First-principles data

GGA-PBE predicts that a Sr2AuC(001) slab [#63] (d_slab = 12.5 Å) has a work function of 2.9 eV.
GGA-PBE gives a PtPd2(001) slab [#139] (d_slab = 11.9 Å) a work function of 5.1 eV.
GGA-PBEsol predicts that a Li2ScAg2(110) slab [#12] (d_slab = 6.9 Å) has a work function of 2.9 eV.
r²SCAN gives a (10-10) slab of RuAl2 (parent-cubic {211} orientation, with a thickness of about 15 Å) a work function of 4.3 eV.
GGA-PBE gives an anatase-type SnO2(001) slab [#141] (d_slab = 20.8 Å) a work function of 6.4 eV. When SnO2 (P42/mnm) is measured, the work function is 4.9 eV.
GGA-PBE predicts that a (11-20) slab of HfSn (about 8 Å thick, with lithium in place of the outermost hafnium) has a work function of 3.5 eV.
LDA predicts that a LiMg2Sn(010) slab [#8] (d_slab = 8.1 Å) has a work function of 3.8 eV.
RPBE+D3 gives a rock-salt SnAs(001) slab [#225] (d_slab = 8.6 Å) a work function of 4.1 eV.
LDA gives a Ti2NbN3(110) slab [#139] (d_slab = 6.4 Å) a work function of 3.1 eV.
GGA-PBE gives a sheet of Sn2H (with F for the outermost H) a work function of 6.8 eV.
rev-vdW-DF2 predicts that the (11-20) surface of WC-type NbN [P-6m2] (5.9 Å film) has a work function of 4.3 eV. In the lab, NbN (phase not stated) shows a work function of 3.92 eV.
LDA predicts that the (100) surface of RhCo [C2/m] (16.6 Å film) has a work function of 5.3 eV.
r²SCAN gives the (001) surface of NiFe [C2/m] (12.8 Å film) a work function of 4.2 eV.
rev-vdW-DF2 predicts that the (100) surface of Pt2GeSi [Pmn21] (7.3 Å film) has a work function of 5.0 eV.
GGA-PBEsol gives the (110) surface of Mn2AuAl [Pmmm] (6.7 Å film) a work function of 4.7 eV.
LDA gives the (001) surface of MnP-type CrP [Pnma] (11.8 Å film) (remark: doubtful) a work function of 4.9 eV.
LDA predicts that a CoNiB2(010) slab [#26] (d_slab = 7.8 Å) has a work function of 5.3 eV.
LDA gives a two-dimensional structure of 1T-PtSe2 [#164] (4-layer-thick film) (remark: doubtful) a work function of 5.0 eV.
GGA-PBE gives a Co2HfSi2(100) slab [#139] (d_slab = 7.4 Å) a work function of 4.6 eV.
GGA-PBEsol gives a BaMn2P2(101) slab [#139] (d_slab = 10.8 Å) a work function of 4.0 eV.
PBE+D3(BJ) predicts that a two-dimensional structure of HfTaS2Se2 [#10] (1 monolayer) has a work function of 4.9 eV.
GGA-PBEsol predicts that a (110) slab of YAuPb (about 10 Å thick, with cadmium in place of the outermost gold) has a work function of 4.2 eV.
GGA-PBE predicts that a two-dimensional structure of VHfS4 [#10] (1 monolayer) has a work function of 5.9 eV.
r²SCAN predicts that a Ta3CN2(010) slab [#38] (d_slab = 13.5 Å) has a work function of 4.6 eV.